DFT results

With GGA-PBEsol, we obtain for an O_i[0] center in Ba3Ti2PbO9 in Amm2, #38 (relative to the pure elements, supercell of 30 atoms) an energy of formation of 2.57 eV.
Calculations on a Cu_Zn[0] center in Cu2ZnO4 in C2/c, #15 (relative to the pure elements, supercell of 28 atoms) with PET-OMat-S (machine-learned potential) yield an energy of formation of 1.84 eV.
Calculations on a Vac_Zr[0] center in HfZrTa2Ge2 in I4mm, #107 (relative to the pure elements, supercell of 30 atoms) with GGA-PBEsol yield an energy of formation of 4.55 eV.
Calculations on a neutral N vacancy (next to 3 Nb and 3 V) in Nb3V2N5 in P-6m2 (40-atom cell, from the pure elements) with PET-OMat-S (machine-learned potential) yield an energy of formation of 3.41 eV.
Calculations on a neutral Mo vacancy in W2MoS5Te in P3m1 (36-atom cell, from the pure elements) with r2SCAN+D3(BJ) yield an energy of formation of 6.99 eV.
With PET-OMat-S (machine-learned potential), we obtain for a Vac_Bi[0] center (site 1 of 3) in Y4SbBi3 in P2/c, #13 (relative to the pure elements, supercell of 32 atoms) an energy of formation of 2.69 eV.
With PBEsol+D3, we obtain for a Vac_Ba[0] center in BaSi in Pnma, #62 (32-atom cell, Si-rich growth conditions) (remark: doubtful: it includes the strain energy of another functional's geometry) an energy of formation of 1.48 eV.
With rMS-RPBEl, we obtain for a neutral Pt vacancy in PtAu2 in P-3m1 (27-atom cell, Pt-rich) (remark: doubtful: it includes the strain energy of another functional's geometry) an energy of formation of 1.19 eV.
Calculations on a Vac_Au[0] center (4-fold site) in La2Au3ZnGa4 in P-4m2, #115 (relative to the pure elements, supercell of 30 atoms) with r²SCAN yield an energy of formation of 1.77 eV.
Calculations on a Vac_C[0] center (3-fold site) in Hf6C5 in R-3m, #166 (33-atom cell, C-rich growth conditions) with GAM (remark: doubtful: it includes the strain energy of another functional's geometry) yield an energy of formation of 1.12 eV.
With r²SCAN, we obtain for a Na_Al[0] center in Cs2NaAlF6 in Fm-3m, #225 (relative to the pure elements, supercell of 40 atoms) an energy of formation of 11.59 eV.
With r²SCAN, we obtain for a Vac_Ba[0] center in Ba2SrIn2As4 in P-1, #2 (relative to the pure elements, supercell of 36 atoms) an energy of formation of 4.12 eV.